Task: estimate the r2SCAN ΔSCF on r2SCAN+rVV10 geometries result for a Ti atom (in ClTi; bonded to Cl, and to 3 Ru of the surface) of the adsorbed product of the step TiCl2* → TiCl* + Cl* (earlier: TiCl4 dissociates at its bond to Cl, then the fragment gives Cl to the face) on bare Ru(0001) slab (coverage 0.99 per nm²) (remark: not checked against measurements; the product may have lower forms; less sure for a transition metal in a compound).
Answer: Ti 2p3/2 chemical shift from titanium bonded to 4 Cl in the free TiCl<sub>4</sub> molecule, vacuum-referenced by adding the adsorbate-free surface's work function -5.74 eV, titanium 2p3/2 chemical shift (initial-state part, relative to titanium bonded to 4 Cl in TiCl<sub>4</sub> vapour, after adding the work function of the surface without adsorbates) -2.23 eV and relaxation contribution to the Ti 2p3/2 chemical shift relative to Ti bonded to 4 Cl in the free TiCl<sub>4</sub> molecule, after addition of the adsorbate-free substrate's work function -3.51 eV

Q: What does CCSD(T)//ωB97X-D3(BJ) give for the reaction MoOF<sub>3</sub>(g) + e⁻ → MoF<sub>3</sub>⁺(g) + O(g) + 2e⁻ (remark: not checked against measurements; some of this molecule's thresholds have a large triples correction)?
A: The thermodynamic threshold (T = 0 K) is 15.61 eV.